First-principles data

Compound  System  Functional  Remark  Quadrupole coupling C_Q of ⁶⁷Zn [MHz]  Field-gradient asymmetry η
InGaZnO₄ in a low-density amorphous state at 5.53 g/cm³  Zn atom (neighbours O at 1.87, 1.95 and 2.19 Å; H at 1.69 Å; nearest metal Ga at 2.91 Å; 1.69 Å from the defect) at an O vacancy holding one H (charge -1; as H on metal; the missing O was bonded to 1 Ga and 3 Zn; nearest metals Zn at 2.0 Å, Ga at 2.2 Å, Zn at 2.5 Å, Zn at 2.5 Å and Zn at 2.7 Å)  DFT-r2SCAN  such values missed their lab check; a learned potential made the glass; it may ionize in a larger cell; metals trap two of the electrons, and in HSE06 such forms are almost never as stable as charge +1  23.1  0.62